Calculated properties

Q: What does PET-OMat-S (machine-learned potential) give for tetragonal intermetallic PtCo₂RuAl₄ in No. 139?
A: The G_VRH is 88.89 GPa, the modulus of elasticity (Hill average) is 229.7 GPa, the frequency of the highest optical mode at Γ in the computed cell is 407.8 1/cm, the Hill-averaged Poisson ratio is 0.292, the aggregate compressional wave velocity VP is 5.993 km s⁻¹ and the isotropic aggregate VS is 3.250 km s⁻¹.

Task: estimate the OFR2 result for the (1 1 0) facet of tetragonal intermetallic TiNb in No. 129 (t_film = 6.9 Å) (remark: doubtful: it includes the strain energy of another functional's geometry).
Answer: γ_surf 2.0 J m⁻²

Q: What does r2SCAN give for the (112̄0) facet of trigonal Cd₂MgS₂Te in No. 156 (t_film = 10.6 Å)?
A: The CBM depth below vacuum is 3.8 eV.

Task: estimate the r2SCAN+D3(BJ) result for P substituting for O (P(O)) (site 1 of 2) in rhombohedral MoO₂ (molybdenum oxide) in No. 160 (1 out of 24).
Answer: substitution energy 4.0 eV

Task: estimate the PET-OMAD-S (machine-learned potential) result for In substituting for Sc (In(Sc)) in tetragonal Y₄ScS₄ (yttrium scandium sulfide) in No. 87 (1 out of 4).
Answer: substitution energy 2.2 eV

Task: estimate the LDA result for monoclinic HfZrTaTe₆ (hafnium zirconium tantalum telluride) in No. 8 (remark: doubtful: it includes the strain energy of another functional's geometry).
Answer: mixing energy relative to Hf₂TaTe₆ and Zr₂TaTe₆ in the C2/m structure 0.152 meV per atom

Task: estimate the LDA result for ScGeSe3 in Cmc21 (remark: doubtful: it includes the strain energy of another functional's geometry).
Answer: enthalpy of formation -0.9 eV atom⁻¹

Task: estimate the r2SCAN result for a neutral Si monovacancy (V(Si)) (site 2 of 2) in rhombohedral ordered Sn₀.₃₇₅Ge₀.₃₇₅Si₀.₂₅ in No. 160 (supercell of 32 atoms).
Answer: maximum displacement of a host atom from its unrelaxed position 2.029 Å

Task: estimate the r2SCAN+SOC result for the (0 0 1) facet of monoclinic intermetallic NbWMo in No. 12 (t_film = 9.0 Å).
Answer: work function Φ 3.1 eV

Q: What does r2SCAN+D3(BJ) give for a neutral Rh monovacancy (V(Rh)) in rhombohedral La₂Rh₃Ge (lanthanum rhodium germanide) in No. 166 (supercell of 24 atoms)?
A: The D(E) averaged from about 0.4 eV below to about 0.4 eV above EF is 0.541 states/eV per atom.

Q: What does r2SCAN give for Fe substituting for Ru (Fe(Ru)) in monoclinic intermetallic Ca₂La₂Ru in No. 10 (1 out of 6) (remark: doubtful: the cells may differ in a second way, such as a distortion that only some of them made, so their differences needn't come from the stated change)?
A: The a-axis lattice constant is 5.469 Å, the cell length b is 5.469 Å, the lattice parameter c is 5.965 Å, the average bond length at the dopant site (6 nearest neighbors) is 2.792 Å and the volume change per atom is 0.089 %.

Task: estimate the r2SCAN result for the (1 0 0) facet of monoclinic TiWSi₄ (titanium tungsten silicide) in No. 12 (t_film = 13.6 Å).
Answer: average nearest-neighbor distance ⟨dNN⟩ 2.499 Å, extent of the slab's atomic coordinates along the surface normal 12.27 Å and minimum atomic pair distance r_min 2.367 Å

Q: What does r2SCAN give for the (112̄0) facet of hexagonal WNb₂CN₂ in No. 187 (t_film = 5.9 Å)?
A: The work function Φ is 4.3 eV.

Task: estimate the optPBE-vdW result for the (1 0 0) facet of orthorhombic In₄GeS₃ in No. 59 (t_film = 8.3 Å) (remark: doubtful: it includes the strain energy of another functional's geometry).
Answer: γ_surf 0.4 J m⁻²

Measurements on Ti (P63/mmc) find a mean surface energy of 1.7 J/m².
Q: What does r2SCAN give for the (101̄1) facet of α-Ti in No. 194 (t_film = 15.4 Å)?
A: The γ_surf is 2.1 J m⁻².

Q: What does HSE12s give for the (100) surface of Nb7Ru in I4/mmm (9.1 Å film)?
A: The work function Φ is 4.5 eV.

Task: estimate the HSE06 result for Zr substituting for Au (Zr(Au)) in L12 Cu₃Au (1 out of 8).
Answer: substitution energy 0.6 eV

Task: estimate the PET-OMat-S (machine-learned potential) result for a neutral Pb-on-Se antisite defect (Pb(Se)) (site 2 of 4) in monoclinic SnPb₄Se₄Te in No. 8 (30-atom host supercell, chemical potentials taken from the elemental phases).
Answer: defect formation enthalpy ΔHf 2.7 eV

Task: estimate the vdW-DF-cx result for the (1 0 0) facet of monoclinic intermetallic Pd₂Zn₃Al₂ in No. 12 (t_film = 8.7 Å).
Answer: γ_surf 1.9 J m⁻²

Q: What does PBEsol give for La4Ti2N4TeS3 in Amm2?
A: The mixing energy relative to La₂TiN₂S₂ and La₂TiN₂Te₂ in the I4/mmm structure is 35.77 meV per atom.

Task: estimate the r2SCAN result for triclinic PbRh₈Ge₅Si₂ in No. 1 (middle pair) (remark: doubtful: the reference from which the result counts may be unsound).
Answer: pair interaction energy (negative = attractive) 0.166 eV

Q: What does PBEsol give for orthorhombic intermetallic Ti₂ZnAl₃ in No. 65?
A: The enthalpy of formation is -0.4 eV atom⁻¹.

Q: What does MGGAC give for hexagonal intermetallic LaRh₆Sn₄ in No. 187?
A: The D(E) averaged from about 0.4 eV below to about 0.4 eV above EF is 0.461 states/eV per atom.

Q: What does BEEF-vdW give for the (1 1 0) facet of orthorhombic IrPdSi₂ (iridium palladium silicide) in No. 26 (t_film = 9.0 Å) (remark: doubtful: it includes the strain energy of another functional's geometry)?
A: The γ_surf is 1.6 J m⁻².

Task: estimate the TM result for Au substituting for Zn (Au(Zn)) (next to 2 Ag, 2 Ti and 8 Zn) in tetragonal intermetallic TiAgZn₆ in No. 123 (1 out of 24) (remark: doubtful: it includes the strain energy of another functional's geometry).
Answer: substitution energy -0.4 eV

Q: What does PBEsol give for Hf substituting for Sc (Hf(Sc)) (site 1 of 3) in tetragonal intermetallic YSc₃Cu₄ in No. 123 (1 out of 12)?
A: The D(E) averaged from about 0.4 eV below to about 0.4 eV above EF is 0.842 states/eV per atom.

Q: What does r2SCAN-L give for Nb substituting for Zr in YSc2ZrSb2 in I4mm (1 in 5)?
A: The substitution energy is 1.4 eV.

Q: What does rVV10 give for triclinic B₄Te₃SeS₄ in No. 1?
A: The calculated bandgap energy is 0.3 eV.

Task: estimate the rVV10 result for a sheet of MnCoO4 in C2/m (2 layers) (remark: doubtful).
Answer: D(E) averaged from about 0.2 eV below to about 0.2 eV above EF 0.447 states/eV per atom, degree of spin polarisation around EF 96.67 % and largest local spin magnetic moment μ_spin 2.496 μB

Q: What does r2SCAN give for the neutral H interstitial (Hᵢ) in tetragonal CuO (copper oxide) in No. 87 (supercell of 32 atoms)?
A: The maximum displacement of a host atom from its unrelaxed position is 0.807 Å.

Q: What does N12 give for CaCu3PdZn2 in Fmm2?
A: The volume per atom is 15 Å^3/atom.

Q: What does r2SCAN+rVV10 give for triclinic Mo₃TiSe₃Te₅ in No. 1?
A: The D(E) averaged from about 0.4 eV below to about 0.4 eV above EF is 0.423 states/eV per atom.